Simulation summary

trigonal CdHgSSe (P3m1, no. 156), neutral point defect $\mathrm{V_{Hg}}$, 36-atom supercell, elemental reference states / LDA / E$_{f}$ 2.0 eV
trigonal TaSi$_{4}$C$_{5}$ (P3m1, no. 156), neutral point defect $\mathrm{V_{Ta}}$, 40-atom supercell, elemental reference states / GGA-PBEsol / E$_{f}$ 3.6 eV
cubic Si$_{4}$Ge$_{3}$C (P$\bar{4}$3m, no. 215), neutral point defect $\mathrm{O_{i}}$, 32-atom supercell, elemental reference states / GGA-PBE / E$_{f}$ -1.8 eV
trigonal HfSSe (P3m1, no. 156), neutral point defect $\mathrm{V_{Se}}$ (site 1 of 4), 36-atom supercell, elemental reference states / optB88-vdW (remark: doubtful: it includes the strain energy of another functional's geometry) / E$_{f}$ 3.7 eV
tetragonal intermetallic MgRuSn$_{4}$ (I4/mcm, no. 140), neutral point defect $\mathrm{Ru_{Mg}}$, 24-atom supercell, elemental reference states / GGA-PBEsol / E$_{f}$ 1.1 eV
orthorhombic NbTi$_{3}$O$_{8}$ (niobium titanium oxide) (Cmmm, no. 65), neutral point defect $\mathrm{V_{Ti}}$ (site 2 of 2), 24-atom supercell, elemental reference states / PET-MAD-S 1.6 (machine-learned potential) / E$_{f}$ 10.2 eV
tetragonal Na$_{2}$MnCoAs$_{2}$ (sodium manganese cobalt arsenide) (P$\bar{4}$m2, no. 115), neutral point defect $\mathrm{V_{Mn}}$, 24-atom supercell, elemental reference states / MACE-MPA-0 (machine-learned potential) / E$_{f}$ 0.8 eV
HfZrW4 (F-43m), neutral Zr-on-Hf antisite, 24-atom cell, from the pure elements / optB88-vdW (remark: doubtful: it includes the strain energy of another functional's geometry) / E$_{f}$ 0.0 eV